Simulation summary

Q: What does PBEsol+D3(BJ) give for HgLi2SiSe4 (#40) (remark: doubtful: it includes the strain energy of another functional's geometry)?
A: The ΔE relative to the I-42m configuration is 11.02 meV atom⁻¹.